AlB3P4 (R3m) was studied in DFT-PBEsol, where its electronic DOS in a window of about ±0.2 eV centered on the Fermi energy equals 0.124 states/eV per atom.
ReSnTeS2Se (Cm) ((010) plane strained biaxially by +3%, remaining dimensions unchanged) was studied in DFT-r2SCAN, where its average nearest-neighbor distance equals 2.491 Å, its shortest S–neighbor distance in the first coordination shell equals 2.333 Å and its d_max from S to its first coordination shell equals 2.583 Å.
Within rSCAN, Hf3Nb3Ge2Si (P-62m) is found to have an electronic DOS in a window of about ±0.2 eV centered on the Fermi energy of 0.502 states/eV per atom.
Within DFT (LDA), SbSe2 (P-3m1) is found to have an electronic DOS in a window of about ±0.2 eV centered on the Fermi energy of 0.566 states/eV per atom and a Fermi velocity averaged over the Fermi surface of 4.624 10⁵ m/s.
Within DFT-r2SCAN, LuVBiO (Pmma) is found to have an enthalpy of formation of -1.6 eV atom⁻¹.
Within PET-OMAD-S (machine-learned potential), CsAgO (I4/mmm) is found to have a shear modulus (VRH average) of 9.87 GPa, a VRH-averaged elastic modulus E of 26.32 GPa, a C11 of 45.03 GPa, a C12 of 19.58 GPa, a C13 of 15.59 GPa and a C33 of 44.87 GPa.
Hf3Ge2 (P4/mbm) (5 GPa) was studied in DFT-HSE06, where its electronic DOS in a window of about ±0.2 eV centered on the Fermi energy equals 0.480 states/eV per atom.
bismuthinite (bismuth(III) sulfide) (Pnma) (-2% [001] uniaxial strain) was studied in HSE06+D3(BJ), where its calculated minimum vertical band gap equals 1.976 eV. As measured, Bi2S3 (Pnma) has a smallest direct gap of 1.7 eV (electrodeposited film).
Within DFT-r2SCAN, D019 WIr3 (P63/mmc) (-1.6% biaxial strain in the (11-20) plane) is found to have an electronic DOS in a window of about ±0.2 eV centered on the Fermi energy of 0.507 states/eV per atom, an E(ε) − E(0) of 18.51 meV per atom and an average in-plane stress (tensile positive) of -13.00 GPa.
Within MEAM (force field), rock-salt TiC (Fm-3m) is found to have a K0 of 243 GPa. Measurements on it find a bulk modulus of 247 GPa (initial value from lattice parameter compression, shock-based marker pressure scale, high-pressure X-ray diffraction).
Cs2CuBrCl6 (I4/mmm) (+4.5% shear strain between [001] and [100]) was studied in DFT-r2SCAN, where its E(ε) − E(0) equals 0.859 meV per atom and its shear stress component equals 0.199 GPa.
Within DFT-HSE06, MgGa2SnN4 (Pmm2) is found to have a strong-absorption onset (α = 10 μm⁻¹) of 3.832 eV, a n at 193 nm of 2.656 and a k at 193 nm of 0.824.
Within SevenNet-0 (machine-learned potential), VHfPtSe6 (P3m1) (remark: doubtful: it includes the strain energy of another functional's geometry) is found to have an enthalpy of formation of -0.8 eV atom⁻¹.
Co2NiIr2Al5 (P1) (Cm order) was studied in DFT-PBEsol, where its electronic DOS in a window of about ±0.4 eV centered on the Fermi energy equals 0.458 states/eV per atom, its spin polarization P close to the Fermi level equals 3.76 % and its largest local magnetic moment (spin contribution) equals 0.384 μ_B.
CoPtPdSi3 (P4mm) (at 15 GPa) was studied in AM05, where its electronic DOS in a window of about ±0.2 eV centered on the Fermi energy equals 0.467 states/eV per atom.
Sr2LiAgIn4Pb2 (Amm2) was studied in HSE03, where its electronic DOS in a window of about ±0.2 eV centered on the Fermi energy equals 0.167 states/eV per atom.